Simulation summary

Q: What does r2SCAN give for Mg5RhIn2 (I4/mmm)?
A: The 4d orbital population per Rh atom (occupied states) is 9.0, the band center ε_4d − EF of occupied Rh states is -2.03 eV, the 5s orbital population per In atom (occupied states) is 1.4, the band center ε_5s − EF of occupied In states is -5.57 eV, the 5p orbital population per In atom (occupied states) is 2.8 and the band center ε_5p − EF of occupied In states is -3.11 eV.

Task: estimate the r2SCAN result for Al2 In4 La3 (No. 12).
Answer: 5p orbital population per In atom (occupied states) 2.1, band center ε_5p − EF of occupied In states -2.33 eV, 3p orbital population per Al atom (occupied states) 2.0 and band center ε_3p − EF of occupied Al states -2.50 eV

Q: What does r2SCAN give for Au9 Cu1 Mg2 (No. 123)?
A: The 3d orbital population per Cu atom (occupied states) is 9.8, the band center ε_3d − EF of occupied Cu states is -2.33 eV, the 5d orbital population per Au atom (occupied states) is 9.8 and the band center ε_5d − EF of occupied Au states is -4.80 eV.

Task: estimate the r²SCAN+U result for Ca1 F6 Na2 Ni1 (No. 14).
Answer: 3d orbital population per Ni atom (occupied states) 8.1, occupied Ni 3d band centre relative to the VBM -1.35 eV, 2p orbital population per F atom (occupied states) 5.8 and occupied F 2p band centre relative to the VBM -2.51 eV

Q: What does r²SCAN+U give for Cr2 Li6 O7 (No. 2)?
A: The 3d orbital population per Cr atom (occupied states) is 4.0, the occupied Cr 3d band centre relative to the VBM is -3.24 eV, the 2p orbital population per O atom (occupied states) is 5.1 and the occupied O 2p band centre relative to the VBM is -2.99 eV.

Q: What does r²SCAN+rVV10 give for Ir1 Se4 Sn1 (No. 12)?
A: The 5s orbital population per Sn atom (occupied states) is 1.4, the band center ε_5s − EF of occupied Sn states is -7.20 eV, the 5p orbital population per Sn atom (occupied states) is 2.0, the 5d orbital population per Ir atom (occupied states) is 7.6, the band center ε_5d − EF of occupied Ir states is -2.63 eV and the 4p orbital population per Se atom (occupied states) is 4.3.

Q: What does r2SCAN give for Ag3 Al2 Ga2 (No. 12)?
A: The 4d orbital population per Ag atom (occupied states) is 9.7, the band center ε_4d − EF of occupied Ag states is -5.76 eV, the 4s orbital population per Ga atom (occupied states) is 1.2, the band center ε_4s − EF of occupied Ga states is -6.71 eV, the 4p orbital population per Ga atom (occupied states) is 2.3 and the band center ε_4p − EF of occupied Ga states is -3.72 eV.

Task: estimate the r²SCAN+rVV10 result for Ag2HgSnSe4 (Pmn21).
Answer: 5p orbital population per Sn atom (occupied states) 2.0, 4p orbital population per Se atom (occupied states) 4.7 and band center ε_4p − EF of occupied Se states -2.98 eV

Task: estimate the r2SCAN result for Ge2 La5 Sb1 (No. 140).
Answer: 5d orbital population per La atom (occupied states) 2.1, band center ε_5d − EF of occupied La states -1.63 eV, 4f orbital population per La atom (occupied states) 0.1, band center ε_4f − EF of occupied La states -1.25 eV, 4s orbital population per Ge atom (occupied states) 1.4 and band center ε_4s − EF of occupied Ge states -7.86 eV

Q: What does r²SCAN+U+rVV10 give for arupite (Ni₃(PO₄)₂·8H₂O)?
A: The 3d orbital population per Ni atom (occupied states) is 8.2, the occupied Ni 3d band centre relative to the VBM is -2.22 eV, the 1s orbital population per H atom (occupied states) is 0.4, the occupied H 1s band centre relative to the VBM is -7.50 eV, the 3p orbital population per P atom (occupied states) is 1.1 and the occupied P 3p band centre relative to the VBM is -5.30 eV.

Task: estimate the r2SCAN result for Hf2RuZn (P4/mmm).
Answer: 5d orbital population per Hf atom (occupied states) 3.2, band center ε_5d − EF of occupied Hf states -2.47 eV, 4d orbital population per Ru atom (occupied states) 7.3, band center ε_4d − EF of occupied Ru states -2.73 eV, 3d orbital population per Zn atom (occupied states) 9.9 and band center ε_3d − EF of occupied Zn states -7.57 eV

Task: estimate the r2SCAN result for ordered YIn₀.₅Ga₀.₅ (No. 123).
Answer: 4d orbital population per Y atom (occupied states) 2.1, band center ε_4d − EF of occupied Y states -2.10 eV, 5s orbital population per In atom (occupied states) 1.1, band center ε_5s − EF of occupied In states -5.84 eV, 5p orbital population per In atom (occupied states) 2.2 and band center ε_5p − EF of occupied In states -2.25 eV

Task: estimate the r2SCAN result for ScPd4Sb (C2/m).
Answer: 3d orbital population per Sc atom (occupied states) 1.7, band center ε_3d − EF of occupied Sc states -2.73 eV, 4d orbital population per Pd atom (occupied states) 9.4, band center ε_4d − EF of occupied Pd states -3.00 eV, 5s orbital population per Sb atom (occupied states) 1.5 and band center ε_5s − EF of occupied Sb states -10.37 eV

Q: What does r2SCAN give for alpha-Zn2P2O7 (C2/c)?
A: The 3d orbital population per Zn atom (occupied states) is 10, the occupied Zn 3d band centre relative to the VBM is -4.05 eV, the 3p orbital population per P atom (occupied states) is 1.1, the occupied P 3p band centre relative to the VBM is -5.77 eV, the 2p orbital population per O atom (occupied states) is 5.1 and the occupied O 2p band centre relative to the VBM is -3.38 eV.

Q: What does r2SCAN give for Sb3 Si1 Ti2 (No. 115)?
A: The 3d orbital population per Ti atom (occupied states) is 3.1, the band center ε_3d − EF of occupied Ti states is -1.78 eV, the 3p orbital population per Si atom (occupied states) is 2.9, the band center ε_3p − EF of occupied Si states is -3.98 eV, the 5s orbital population per Sb atom (occupied states) is 1.6 and the band center ε_5s − EF of occupied Sb states is -9.65 eV.

Q: What does r2SCAN give for Bi1 Ge1 Pd1 (No. 12)?
A: The 6s orbital population per Bi atom (occupied states) is 1.8, the band center ε_6s − EF of occupied Bi states is -10.93 eV, the 6p orbital population per Bi atom (occupied states) is 3.0 and the band center ε_6p − EF of occupied Bi states is -3.04 eV.

Task: estimate the r2SCAN result for Bi1 S3 Sc6 Se2 (No. 12).
Answer: 4p orbital population per Se atom (occupied states) 4.8, band center ε_4p − EF of occupied Se states -4.64 eV, 3p orbital population per S atom (occupied states) 4.7 and band center ε_3p − EF of occupied S states -5.74 eV

Task: estimate the r2SCAN result for Ge4 La1 Pt2 Y1 (No. 71).
Answer: 5d orbital population per Pt atom (occupied states) 8.9, band center ε_5d − EF of occupied Pt states -4.21 eV, 4s orbital population per Ge atom (occupied states) 1.4, band center ε_4s − EF of occupied Ge states -8.99 eV, 4p orbital population per Ge atom (occupied states) 2.8 and band center ε_4p − EF of occupied Ge states -3.45 eV

Q: What does r²SCAN+rVV10 give for Ag1 Se3 Sr1 Tm1 (No. 11)?
A: The 4d orbital population per Ag atom (occupied states) is 9.8, the occupied Ag 4d band centre relative to the VBM is -4.13 eV, the 5d orbital population per Tm atom (occupied states) is 1.9, the 4p orbital population per Se atom (occupied states) is 4.9 and the occupied Se 4p band centre relative to the VBM is -2.47 eV.

Task: estimate the r2SCAN result for Rb2SnO2S (Cmcm).
Answer: 2p orbital population per O atom (occupied states) 5.1, occupied O 2p band centre relative to the VBM -2.07 eV, 3p orbital population per S atom (occupied states) 5.1 and occupied S 3p band centre relative to the VBM -0.83 eV

Task: estimate the r2SCAN result for P1 Ru2 Zn2 (No. 127).
Answer: 4d orbital population per Ru atom (occupied states) 7.7, band center ε_4d − EF of occupied Ru states -2.84 eV, 3d orbital population per Zn atom (occupied states) 10, band center ε_3d − EF of occupied Zn states -7.53 eV, 3p orbital population per P atom (occupied states) 3.4 and band center ε_3p − EF of occupied P states -5.49 eV

Q: What does r2SCAN give for MnPd6Cu3 (P21/m)?
A: The 3d orbital population per Mn atom (occupied states) is 5.4, the band center ε_3d − EF of occupied Mn states is -3.05 eV, the 4d orbital population per Pd atom (occupied states) is 9.4, the band center ε_4d − EF of occupied Pd states is -2.60 eV, the 3d orbital population per Cu atom (occupied states) is 9.8 and the band center ε_3d − EF of occupied Cu states is -2.10 eV.

Task: estimate the r2SCAN result for Ag2 In2 La1 (No. 139).
Answer: 5d orbital population per La atom (occupied states) 2.0, band center ε_5d − EF of occupied La states -1.67 eV, 4f orbital population per La atom (occupied states) 0.1, band center ε_4f − EF of occupied La states -1.24 eV, 4d orbital population per Ag atom (occupied states) 9.7 and band center ε_4d − EF of occupied Ag states -4.92 eV

Task: estimate the r2SCAN result for tau-Ti₃Co₂₀B₆.
Answer: 3d orbital population per Ti atom (occupied states) 2.9, band center ε_3d − EF of occupied Ti states -2.54 eV, 3d orbital population per Co atom (occupied states) 7.8, band center ε_3d − EF of occupied Co states -2.58 eV, 2p orbital population per B atom (occupied states) 2.9 and band center ε_2p − EF of occupied B states -4.61 eV

Task: estimate the r2SCAN result for Ga2 Ti4 Zn5 (No. 10).
Answer: 3d orbital population per Ti atom (occupied states) 3.1, band center ε_3d − EF of occupied Ti states -1.43 eV, 3d orbital population per Zn atom (occupied states) 9.9, band center ε_3d − EF of occupied Zn states -7.35 eV, 4s orbital population per Ga atom (occupied states) 1.2 and band center ε_4s − EF of occupied Ga states -7.11 eV

Task: estimate the r2SCAN result for Cu2 Mg1 Rh1 Sc4 (No. 166).
Answer: 3d orbital population per Sc atom (occupied states) 1.9, band center ε_3d − EF of occupied Sc states -1.78 eV, 4d orbital population per Rh atom (occupied states) 8.4, band center ε_4d − EF of occupied Rh states -2.87 eV, 3d orbital population per Cu atom (occupied states) 9.7 and band center ε_3d − EF of occupied Cu states -3.18 eV

Task: estimate the r2SCAN result for B1 Ba1 H1 O3 (No. 14).
Answer: 2p orbital population per O atom (occupied states) 5.1 and occupied O 2p band centre relative to the VBM -2.52 eV

Task: estimate the r²SCAN+rVV10 result for F5 Ta1 (No. 62).
Answer: 5d orbital population per Ta atom (occupied states) 2.0, occupied Ta 5d band centre relative to the VBM -2.82 eV, 2p orbital population per F atom (occupied states) 5.5 and occupied F 2p band centre relative to the VBM -1.47 eV

Q: What does r2SCAN give for Co2 In1 La1 (No. 51)?
A: The 5d orbital population per La atom (occupied states) is 2.4, the band center ε_5d − EF of occupied La states is -2.30 eV, the 4f orbital population per La atom (occupied states) is 0.2, the band center ε_4f − EF of occupied La states is -1.57 eV, the 3d orbital population per Co atom (occupied states) is 7.7 and the band center ε_3d − EF of occupied Co states is -2.70 eV.

Q: What does r2SCAN give for Sr2YPt9 (R-3m)?
A: The 4d orbital population per Y atom (occupied states) is 1.8, the band center ε_4d − EF of occupied Y states is -3.25 eV, the 5d orbital population per Pt atom (occupied states) is 9.1 and the band center ε_5d − EF of occupied Pt states is -3.31 eV.

Task: estimate the r2SCAN result for BaCaGa2Si2 (P63/mmc).
Answer: 5p orbital population per Ba atom (occupied states) 6.0, band center ε_5p − EF of occupied Ba states -13.88 eV, 4s orbital population per Ga atom (occupied states) 1.1, band center ε_4s − EF of occupied Ga states -7.49 eV, 4p orbital population per Ga atom (occupied states) 2.6 and band center ε_4p − EF of occupied Ga states -3.38 eV

Q: What does r2SCAN give for UIn3 (Pm-3m)?
A: The 6d orbital population per U atom (occupied states) is 3.0, the band center ε_6d − EF of occupied U states is -2.51 eV, the 5f orbital population per U atom (occupied states) is 2.9, the band center ε_5f − EF of occupied U states is -0.95 eV, the 5s orbital population per In atom (occupied states) is 1.0 and the band center ε_5s − EF of occupied In states is -5.50 eV.